Computed values

| Formula | Space group | System | Functional | Remark | Result |
|---|---|---|---|---|---|
| monoclinic La₅YIn₆ | C2/m | neutral vacant In site (next to 6 In, 7 La and 1 Y), cell size N_atoms = 24 | PBEsol | doubtful: it relaxed to a cell whose proportions differ from the given one's by over 8% | density of states within about 0.4 eV of the Fermi level 0.835 states/eV per atom |
| triclinic Cr₃Se₄ | P-1 | Ti on the Cr site (site 1 of 2), on 1 of 12 sublattice sites | HSE06 | - | density of states within about 0.4 eV of the Fermi level 0.047 states/eV per atom; spin polarisation near the Fermi level -33.90 %; net spin moment of the cell 2 μB; largest spin moment on one atom 3.459 μB |
| hexagonal TiO | P-62m | La on the Ti site (6-fold site), on 1 of 18 sublattice sites | vdW-DF2 | - | density of states within about 0.4 eV of the Fermi level 0.185 states/eV per atom |
| tetragonal Ca₂HfPt₄Ga₃ | P-4m2 | neutral interstitial Hf, cell size N_atoms = 30 | r2SCAN | - | density of states within about 0.4 eV of the Fermi level 0.473 states/eV per atom |
| monoclinic Zr₂WMoS₈ | Pm | neutral vacant S site (site 2 of 8), cell size N_atoms = 24 | HISS | - | density of states within about 0.4 eV of the Fermi level 0.229 states/eV per atom |
| monoclinic Mo₂V₂S₅Te₃ | Cm | - | rVV10 | - | density of states within about 0.4 eV of the Fermi level 0.574 states/eV per atom |
| Am | I4/mmm | neutral Am vacancy, 32-atom cell | LDA | - | density of states within about 0.4 eV of the Fermi level 2.119 states/eV per atom; spin polarisation near the Fermi level 4.13 %; net spin moment of the cell 6.739 μB; largest spin moment on one atom 6.016 μB |
| tetragonal Pd₅HgP | P4/mmm | - | optB88-vdW | - | density of states within about 0.4 eV of the Fermi level 0.418 states/eV per atom |
| trigonal Y₃Pd₂Zn | P-3m1 | - | r2SCAN | - | density of states within about 0.4 eV of the Fermi level 0.614 states/eV per atom |
| L10 VIr | - | - | r2SCAN+D3(BJ)-ATM | - | density of states within about 0.4 eV of the Fermi level 1.008 states/eV per atom |
| ZrTi5C6 | P-3m1 | N substituting for C (site 1 of 3), 1 in 24 | LDA | - | density of states within about 0.4 eV of the Fermi level 0.170 states/eV per atom |
| tetragonal Ru₂CoNi₂Al₅ | P4mm | - | HSE06 | - | density of states within about 0.4 eV of the Fermi level 0.246 states/eV per atom |
| TiPt3Se8 | P-3m1 | neutral Ti-on-Pt antisite (site 2 of 2), 36-atom cell | r2SCAN | - | density of states within about 0.4 eV of the Fermi level 0.285 states/eV per atom |
| orthorhombic SrMgCu₁₀ | Pmmm | - | HSE06 | - | density of states within about 0.4 eV of the Fermi level 0.268 states/eV per atom |
| tetragonal NbVMn₂ | P4/mmm | Mg on the Mn site, with 25% magnesium | LDA | - | density of states within about 0.4 eV of the Fermi level 0.840 states/eV per atom |
| Ru3IrCu2Al6 | P4/mmm | neutral Al vacancy (next to 6 Al and 8 Ru), 48-atom cell | SG4 | - | density of states within about 0.4 eV of the Fermi level 0.575 states/eV per atom |